{"compound": "gallium antimonide (GaSb)", "space_group": "F-43m, No. 216", "system": "biaxial tension, εxx = εyy, σzz = 0, z ⊥ (111)", "method": "r2SCAN", "through-thickness strain at 0.8% equibiaxial strain [%]": -0.3, "through-thickness strain at 2% equibiaxial strain [%]": -0.8, "through-thickness strain at 4% equibiaxial strain [%]": -1.6, "through-thickness strain at 6% equibiaxial strain [%]": -2.4, "through-thickness strain at 8% equibiaxial strain [%]": -3.2, "through-thickness strain at 10% equibiaxial strain [%]": -3.9}
{"compound": "cobalt aluminide (CoAl)", "space_group": "Pm-3m, No. 221", "system": "sheared along [-1-11] on (112), cell otherwise free to relax", "method": "r2SCAN", "normal strain εn across the shear plane at γ = 1.4% [%]": 0.1, "normal strain εn across the shear plane at γ = 3.5% [%]": 0.5, "normal strain εn across the shear plane at γ = 7% [%]": 1.1, "normal strain εn across the shear plane at γ = 10.5% [%]": 1.8, "normal strain εn across the shear plane at γ = 14% [%]": 2.6, "normal strain εn across the shear plane at γ = 17.5% [%]": 3.4}
{"compound": "germanium (Ge)", "space_group": "Fd-3m, No. 227", "system": "ordered alloy with P substituting for 1 of 16 Ge atoms, Ge15P (F-43m), uncharged cell, pure shear stress on (111) along [11-2], other stresses zero", "method": "r2SCAN", "normal strain εn across the shear plane at γ = 42% [%]": -0.7, "normal strain εn across the shear plane at γ = 45.5% [%]": -1.1}
{"compound": "Re", "space_group": "P63/mmc", "system": "in shear on (10-10) along [-12-10], other stresses relaxed", "method": "r2SCAN", "remark": "in r2SCAN the structure is unstable, or nearly so, even before it's strained", "normal strain εn across the shear plane at γ = 15.6% [%]": 4.1, "normal strain εn across the shear plane at γ = 17.5% [%]": 4.8, "normal strain εn across the shear plane at γ = 21% [%]": 5.9}
{"compound": "nickel monoaluminide (NiAl)", "space_group": "Pm-3m, No. 221", "system": "sheared along [1-10] on (110), cell otherwise free to relax", "method": "r2SCAN", "remark": "past the first instability in r2SCAN", "normal strain εn across the shear plane at γ = 49% [%]": 8.8, "normal strain εn across the shear plane at γ = 52.5% [%]": 10.7, "normal strain εn across the shear plane at γ = 56% [%]": 12.8, "normal strain εn across the shear plane at γ = 57.8% [%]": 14.0, "normal strain εn across the shear plane at γ = 59.5% [%]": 15.2}
{"compound": "tantalum carbide (TaC)", "space_group": "Fm-3m, No. 225", "system": "sheared along [11-2] on (111), cell otherwise free to relax", "method": "r2SCAN", "remark": "past the first instability in r2SCAN", "normal strain εn across the shear plane at γ = 35% [%]": 10.2, "normal strain εn across the shear plane at γ = 38.5% [%]": 11.8, "normal strain εn across the shear plane at γ = 42% [%]": 13.8, "normal strain εn across the shear plane at γ = 45.5% [%]": 16.1, "normal strain εn across the shear plane at γ = 49% [%]": 18.4, "normal strain εn across the shear plane at γ = 52.5% [%]": 21.4}
{"compound": "molybdenum disulphide (MoS2)", "space_group": "P6_3/mmc, No. 194", "system": "2H polytype, pure shear stress on the (0001) plane in the [1-100] direction", "method": "r2SCAN+rVV10", "normal strain εn across the shear plane at γ = 1.4% [%]": 0.0, "normal strain εn across the shear plane at γ = 2.4% [%]": 0.1, "normal strain εn across the shear plane at γ = 3% [%]": 0.2, "normal strain εn across the shear plane at γ = 3.5% [%]": 0.2, "normal strain εn across the shear plane at γ = 4.4% [%]": 0.4, "normal strain εn across the shear plane at γ = 5.2% [%]": 0.6}
{"compound": "IrO2", "space_group": "P42/mnm", "system": "rutile-type structure, in shear on (010) along [001], other stresses relaxed", "method": "r2SCAN", "remark": "run without spin, though a magnetic state lies lower at the highest stress", "normal strain εn across the shear plane at γ = 1.4% [%]": 0.0, "normal strain εn across the shear plane at γ = 3.5% [%]": 0.0, "normal strain εn across the shear plane at γ = 7% [%]": 0.2, "normal strain εn across the shear plane at γ = 10.5% [%]": 0.5, "normal strain εn across the shear plane at γ = 14% [%]": 0.8, "normal strain εn across the shear plane at γ = 17.5% [%]": 1.2}
{"compound": "platinum dialuminide (PtAl2)", "space_group": "Fm-3m, No. 225", "system": "fluorite-type structure, at 2 GPa hydrostatic tension, shear on (001) along [110] with other stresses relaxed, stress and strain relative to the dilated state", "method": "r2SCAN", "remark": "past the first instability in r2SCAN", "normal strain εn across the shear plane at γ = 35% [%]": -9.6, "normal strain εn across the shear plane at γ = 38.5% [%]": -9.9, "normal strain εn across the shear plane at γ = 42% [%]": -9.2, "normal strain εn across the shear plane at γ = 43.8% [%]": -8.6, "normal strain εn across the shear plane at γ = 45.5% [%]": -8.1}
{"compound": "CuI", "space_group": "F-43m", "system": "in shear on (111) along [11-2], other stresses relaxed", "method": "r2SCAN", "normal strain εn across the shear plane at γ = 21% [%]": -0.6, "normal strain εn across the shear plane at γ = 24.5% [%]": -0.8, "normal strain εn across the shear plane at γ = 28% [%]": -1.2, "normal strain εn across the shear plane at γ = 31.5% [%]": -1.5, "normal strain εn across the shear plane at γ = 35% [%]": -1.9, "normal strain εn across the shear plane at γ = 38.5% [%]": -2.3}
{"compound": "WC", "space_group": "P-6m2", "system": "WC-type structure, in biaxial tension in (0001), equal strains in the plane, free along its normal", "method": "r2SCAN", "remark": "past the first instability in r2SCAN", "through-thickness strain at 16% equibiaxial strain [%]": -4.2, "through-thickness strain at 18% equibiaxial strain [%]": -4.8, "through-thickness strain at 20% equibiaxial strain [%]": -5.5, "through-thickness strain at 22% equibiaxial strain [%]": -7.0}
{"compound": "barium fluoride (BaF2)", "space_group": "Fm-3m, No. 225", "system": "CaF2-type, under pure shear stress on (001) along [110]", "method": "r2SCAN", "normal strain εn across the shear plane at γ = 21% [%]": 1.2}
{"compound": "cadmium sulphide (CdS)", "space_group": "F-43m, No. 216", "system": "sheared along [1-10] on (111), cell otherwise free to relax", "method": "r2SCAN", "normal strain εn across the shear plane at γ = 1.4% [%]": 0.0, "normal strain εn across the shear plane at γ = 3.5% [%]": 0.0, "normal strain εn across the shear plane at γ = 7% [%]": -0.1, "normal strain εn across the shear plane at γ = 10.5% [%]": -0.2, "normal strain εn across the shear plane at γ = 14% [%]": -0.4, "normal strain εn across the shear plane at γ = 17.5% [%]": -0.7}
{"compound": "scandium trialuminide (Al3Sc)", "space_group": "Pm-3m, No. 221", "system": "L1₂, (111) plane, [-1-12] shear direction, other stresses zero", "method": "r2SCAN", "normal strain εn across the shear plane at γ = 1.4% [%]": 0.0, "normal strain εn across the shear plane at γ = 3.5% [%]": 0.1, "normal strain εn across the shear plane at γ = 7% [%]": 0.5, "normal strain εn across the shear plane at γ = 10.5% [%]": 1.3, "normal strain εn across the shear plane at γ = 14% [%]": 2.6, "normal strain εn across the shear plane at γ = 17.5% [%]": 4.0}
{"compound": "HfSi2", "space_group": "Cmcm", "system": "C49 structure, axes c < a < b, in shear on (100) along [001], other stresses relaxed", "method": "r2SCAN", "remark": "past the first instability in r2SCAN", "normal strain εn across the shear plane at γ = 14% [%]": 2.5, "normal strain εn across the shear plane at γ = 17.5% [%]": 3.9, "normal strain εn across the shear plane at γ = 21% [%]": 5.3, "normal strain εn across the shear plane at γ = 24.5% [%]": 6.9, "normal strain εn across the shear plane at γ = 28% [%]": 8.5}